Calculations on IrBe$_3$ (I4/mmm) with GGA-PBEsol yield a cell volume per atom of 10 Å3/atom.
Calculations on Bi$_4$TeSe$_2$ (R$\bar{3}$m) with r²SCAN+D4 yield a heat of formation of -0.3 eV/atom.
With GGA-PBE, we obtain for alpha-quartz SiO2 (P3121) a calculated density of 2.49 g/cm^3, a signed distance to the hull of all other phases (positive above) of 10 meV per atom and a cohesive energy of 6.38 eV/atom. Experiment gives SiO2 (P3121) a density of 2.7 g/cm³ (quartz, specific gravity) and a cohesive energy of 1857 kJ/mol (α-quartz, 298 K, atomisation enthalpy at 25 °C).
Calculations on FeReO5 (C2/c) with r²SCAN+U yield a heat of formation of -1.7 eV/atom.
Calculations on Mo$_2$N$_2$ICl$_5$ (P$\bar{1}$) with r²SCAN+D4 yield a calculated density of 3.31 g/cm^3 and a signed distance to the hull of all other phases (positive above) of 111 meV per atom.
With r2SCAN meta-GGA, we obtain for Sr$_2$Mn$_5$As$_4$F$_2$ (P$\bar{4}$m2) a calculated density of 5.06 g/cm^3 and a cohesive energy of 4.06 eV/atom.
Calculations on LiGaF4 (C2221) with r2SCAN meta-GGA yield a heat of formation of -3.0 eV/atom.
Calculations on LiCo$_2$O$_4$ (Imma) with r²SCAN+U yield a computed band-gap energy of 1.2 eV.
With r2SCAN meta-GGA, we obtain for SrHf(BO$_3$)$_2$ (R$\bar{3}$) a heat of formation of -3.2 eV/atom.
With r2SCAN meta-GGA, we obtain for NaMn2O4 (Pnma) a computed band-gap energy of 0.7 eV.
With r2SCAN meta-GGA, we obtain for Mn$_5$Se$_6$ (R$\bar{3}$m) a magnetization M of 0.3 μB/atom.
Calculations on suredaite (PbSnS$_3$) with r²SCAN+rVV10 yield a heat of formation of -0.6 eV/atom.